Computed values

Q: What does PET-OMAD-S (machine-learned potential) give for ordered Ti2ZnAl0.5Ga2.5 (Cm)?
A: The Hill shear modulus is 69.00 GPa, the aggregate Young's modulus Y (VRH) is 170.2 GPa, the largest normal-mode wavenumber at the simulation cell's Brillouin-zone center is 334.8 cm-1, the mixing enthalpy with respect to Cmmm Ti2ZnAl3 and Cmmm Ti2ZnGa3 is -2.040 meV per atom, the Poisson's ratio (Voigt–Reuss–Hill average) is 0.234 and the polycrystalline longitudinal sound velocity is 5.545 km s⁻¹.

Task: estimate the PET-OMat-S (machine-learned potential) result for Al2AgAu2Sr (P-3m1).
Answer: Hill shear modulus 32.12 GPa, aggregate Young's modulus Y (VRH) 82.74 GPa, elastic tensor component C11 136.5 GPa, elastic tensor component C12 62.18 GPa, elastic tensor component C13 34.80 GPa and elastic tensor component C33 80.65 GPa

Q: What does PET-OMat-S (machine-learned potential) give for Sn2InAg7 (C2/m)?
A: The Hill shear modulus is 15.05 GPa, the aggregate Young's modulus Y (VRH) is 42.11 GPa, the largest normal-mode wavenumber at the simulation cell's Brillouin-zone center is 129.3 cm-1, the mixing enthalpy with respect to C2/m Ag7Sn3 and C2/m Ag7In3 is 0.537 meV per atom, the Poisson's ratio (Voigt–Reuss–Hill average) is 0.399 and the polycrystalline longitudinal sound velocity is 3.106 km s⁻¹.

Q: What does MACE-MPA-0 (machine-learned potential) give for InCuPdTi (F-43m)?
A: The Hill shear modulus is 42.06 GPa, the aggregate Young's modulus Y (VRH) is 113.3 GPa, the elastic tensor component C11 is 144.3 GPa, the elastic tensor component C12 is 113.7 GPa, the elastic tensor component C44 is 80.33 GPa and the Poisson's ratio (Voigt–Reuss–Hill average) is 0.347.

Q: What does SevenNet-l3i5 (machine-learned potential) give for V2ScB6 (P6/mmm)?
A: The Hill shear modulus is 157.7 GPa, the aggregate Young's modulus Y (VRH) is 392.6 GPa, the elastic tensor component C11 is 531.2 GPa, the elastic tensor component C12 is 173.2 GPa, the elastic tensor component C13 is 135.2 GPa and the elastic tensor component C33 is 389.9 GPa.

Q: What does PET-OMat-S (machine-learned potential) give for Cu10RuCo (Cm)?
A: The Hill shear modulus is 54.68 GPa, the aggregate Young's modulus Y (VRH) is 146.6 GPa, the largest normal-mode wavenumber at the simulation cell's Brillouin-zone center is 261.1 cm-1, the mixing enthalpy with respect to Amm2 CoCu5 and Amm2 RuCu5 is 6.930 meV per atom, the Poisson's ratio (Voigt–Reuss–Hill average) is 0.340 and the polycrystalline longitudinal sound velocity is 4.956 km s⁻¹.

Task: estimate the PET-OMat-S (machine-learned potential) result for Zn4NiRh3 (P4/mmm).
Answer: Hill shear modulus 68.62 GPa, aggregate Young's modulus Y (VRH) 180.3 GPa, elastic tensor component C11 213.4 GPa, elastic tensor component C12 135.3 GPa, elastic tensor component C13 133.9 GPa and elastic tensor component C33 220.8 GPa

Q: What does DFT (PBEsol) give for ordered Cs0.5K0.5O4Cl (R-3m)?
A: The Hill shear modulus is 5.43 GPa, the aggregate Young's modulus Y (VRH) is 14.49 GPa, the elastic tensor component C11 is 22.90 GPa, the elastic tensor component C12 is 11.32 GPa, the elastic tensor component C13 is 12.74 GPa and the elastic tensor component C33 is 15.20 GPa.